We ran r2SCAN+D3(BJ) on CdZn3Se2Te2 (R3m) (+2.25% uniaxial strain along [11-20], other dimensions held) and found that its strain energy per atom is 3.505 meV per atom and its tension-positive uniaxial stress is 1.841 GPa. We ran DFT-PBEsol on Ca2SnTe3 (Immm) (+1% uniaxial strain along [010]) and found that its strain energy per atom is 0.991 meV per atom and its tension-positive uniaxial stress is 0.991 GPa. We ran optB88-vdW on CdLa3O (Pm-3m) (+1% uniaxial strain along [110]) and found that its strain energy per atom is 0.631 meV per atom and its tension-positive uniaxial stress is 0.762 GPa. When gallium nitride (+4.5% shear strain between [0001] and [1-100]) is calculated with Tersoff (force field), the strain energy per atom is 5.896 meV per atom and the shearing stress is 3.699 GPa. When Cd2HgSeTe2 (Cm) (+1.12% shear strain between [001] and [010]) is calculated with DFT-PBEsol, the strain energy per atom is 0.230 meV per atom and the shearing stress is 0.214 GPa. We ran DFT-r2SCAN on GaAl3As2PSb (Pm) (+0.5% biaxial strain in the (001) plane) and found that its strain energy per atom is 0.589 meV per atom and its avg. in-plane stress (+ = tension) is 0.786 GPa. We ran PET-OMat-S+D3(BJ) (machine-learned potential) on γ-indium monoselenide (R3m) (-1% biaxial strain in the (0001) plane) and found that its strain energy per atom is 1.380 meV per atom and its avg. in-plane stress (+ = tension) is -0.756 GPa. We ran WC on B3 aluminum phosphide (-1.5% biaxial strain in the (111) plane) and found that its strain energy per atom is 5.511 meV per atom and its avg. in-plane stress (+ = tension) is -2.900 GPa. We ran DFT-HSE06 on Cd3HgSb4As4 (R3m) (+3% biaxial strain in the (0001) plane) (remark: doubtful) and found that its strain energy per atom is 9.798 meV per atom. When Ba4PoTe3 (Pm-3m) (+2.4% biaxial strain in the (001) plane) is calculated with DFT-r2SCAN, the strain energy per atom is 11.38 meV per atom and the avg. in-plane stress (+ = tension) is 1.587 GPa. When GaAlP2 (P3m1) (+3% uniaxial strain along [11-20], other dimensions held) is calculated with DFT-r2SCAN, the strain energy per atom is 9.008 meV per atom and the tension-positive uniaxial stress is 4.691 GPa. We ran MACE-MPA-0 (machine-learned potential) on KAlSeTe (I212121) (+2.4% uniaxial strain along [010]) and found that its strain energy per atom is 2.030 meV per atom and its tension-positive uniaxial stress is 0.823 GPa. We ran r2SCAN+D3(BJ)-ATM on Fr5CuO2Te (P4/mmm) (-1% biaxial strain in the (110) plane) and found that its strain energy per atom is 0.802 meV per atom and its avg. in-plane stress (+ = tension) is -0.330 GPa. When zinc telluride (+0.8% uniaxial strain along [111]) is calculated with PBEsol+D3(BJ), the strain energy per atom is 0.430 meV per atom and the tension-positive uniaxial stress is 0.662 GPa. We ran CHGNet 0.3.0 (machine-learned potential) on SrAg5 (P6/mmm) (-3% biaxial strain in the (11-20) plane) and found that its strain energy per atom is 9.777 meV per atom and its avg. in-plane stress (+ = tension) is -2.461 GPa. We ran DFT-r2SCAN on AlB2PAs2 (Imm2) (+2.4% uniaxial strain along [010]) and found that its strain energy per atom is 6.255 meV per atom and its tension-positive uniaxial stress is 5.271 GPa. When 8H-silicon carbide (-1.5% uniaxial strain along [0001]) is calculated with DFT-r2SCAN, the strain energy per atom is 4.267 meV per atom and the tension-positive uniaxial stress is -8.793 GPa. We ran MACE-MPA-0 (machine-learned potential) on wolframite-type gallium tantalate (P2/c) (-1% uniaxial strain along [100]) and found that its strain energy per atom is 0.685 meV per atom and its tension-positive uniaxial stress is -1.992 GPa. We ran PET-MAD-S 1.6 (machine-learned potential) on Sr2Au (Pnnm) (+2.4% biaxial strain in the (010) plane, other dimensions held) and found that its strain energy per atom is 6.581 meV per atom and its avg. in-plane stress (+ = tension) is 1.006 GPa. We ran vdW-DF3-opt1 on magnesium boron nitride (P4/mmm) (+2% uniaxial strain along [001]) and found that its strain energy per atom is 3.003 meV per atom and its tension-positive uniaxial stress is 4.864 GPa. We ran DFT-r2SCAN on BaSn2O3 (C2/c) (+1.5% shear strain between [001] and [010]) and found that its strain energy per atom is 0.282 meV per atom and its shearing stress is 0.291 GPa. When SnGeS4 (I-4) (+3% biaxial strain in the (100) plane) is calculated with PET-OMAD-S (machine-learned potential), the strain energy per atom is 5.657 meV per atom and the avg. in-plane stress (+ = tension) is 1.127 GPa. We ran BEEF-vdW on Al5N2P3 (R3m) (-2.4% uniaxial strain along [11-20]) and found that its strain energy per atom is 4.265 meV per atom and its tension-positive uniaxial stress is -3.508 GPa. We ran r2SCAN+D3(BJ) on HfTiS4 (P-3m1) (+2.4% biaxial strain in the (0001) plane) and found that its strain energy per atom is 12.26 meV per atom and its avg. in-plane stress (+ = tension) is 3.982 GPa.